Calculated properties

| Formula | System | Method | Remark | Strain imposed on the film's plane through the basal lattice constant (positive if tensile) [%] | Strain imposed on the film's plane through lattice constant c (positive if tensile) [%] |
|---|---|---|---|---|---|
| rutile TiO2 with 1 Mg for Ti and 1 O vacancy in 8 formula units | lowest arrangement found, (101) film clamped to the lattice of IrO2, space group P1 | r2SCAN+rVV10 | not checked against measurements; for one orientation of the dopants; the film keeps a shear from its dopants' order | -2.72 | 5.99 |